Simulation summary

Within r2SCAN+D3(BJ)-ATM, a magnesium dopant on a tin site (Mg$_{Sn}$) in NiAs-type CuSn (1-in-16 replacement) is found to have an electronic density of states near the Fermi level (within about 0.4 eV) of 0.306 states/eV per atom.
Within HSE06 hybrid DFT, rhombohedral Re₃S₄SnTe₄ (space group #160) is found to have an electronic density of states near the Fermi level (within about 0.4 eV) of 0.326 states/eV per atom.
Within DFT (PBEsol), a titanium dopant on an iridium site (Ti$_{Ir}$) in A15 IrCr$_{3}$ (1-in-8 replacement) is found to have an electronic density of states near the Fermi level (within about 0.4 eV) of 1.249 states/eV per atom.
A tellurium dopant on an antimony site (Te$_{Sb}$) in AuMgSb (space group I$\bar{4}$m2) (-2% biaxial strain in the (001) plane, 1/8 doping) was studied in r2SCAN meta-GGA, where its electronic density of states near the Fermi level (within about 0.4 eV) equals 0.192 states/eV per atom.
Within TASK, PrNi5 (space group P6/mmm) is found to have an electronic density of states near the Fermi level (within about 0.4 eV) of 1.178 states/eV per atom, a spin polarization near the Fermi level of 75.26 % and a maximum site-projected spin moment of 1.952 μB.
Within DFT-LDA, a neutral Ti vacancy (next to 3 C and 3 N) in Ti8C4N3O (space group R-3m) (32-atom cell) is found to have an electronic density of states near the Fermi level (within about 0.4 eV) of 0.295 states/eV per atom.
A neutral tin vacancy defect (Vac$_{Sn}$) in Sn$_{2}$TaZrSe$_{8}$ (space group P2/m) (36-atom supercell) was studied in r2SCAN+D3(BJ)+SOC (remark: doubtful: the cell, or its vacuum, may be too small for this result), where its electronic density of states near the Fermi level (within about 0.4 eV) equals 0.202 states/eV per atom.
InNb$_{3}$ (space group P4/mmm) was studied in optB88-vdW, where its electronic density of states near the Fermi level (within about 0.4 eV) equals 0.689 states/eV per atom.
Within OFR2, a zirconium dopant on a titanium site (Zr$_{Ti}$) (site 1 of 2) in MoTi$_{4}$C$_{5}$ (space group R$\bar{3}$m) (dopant: Zr, 8.33%) (remark: doubtful: the cell may not be fully relaxed) is found to have an electronic density of states near the Fermi level (within about 0.4 eV) of 0.267 states/eV per atom.
Within DFT (PBEsol), Ga$_{4}$Co$_{2}$Ru (space group I4/mmm) (remark: doubtful: two programs disagree under PBEsol) is found to have an electronic density of states near the Fermi level (within about 0.4 eV) of 0.465 states/eV per atom and a maximum site-projected spin moment of 0.253 μB.
Ni$_{2}$PdSc$_{3}$ (space group P4/mmm) was studied in DFT-LDA, where its electronic density of states near the Fermi level (within about 0.4 eV) equals 0.704 states/eV per atom.
Zn$_{5}$Au$_{2}$Mg (space group C2/m) was studied in r2SCAN+SOC, where its electronic density of states near the Fermi level (within about 0.4 eV) equals 0.259 states/eV per atom.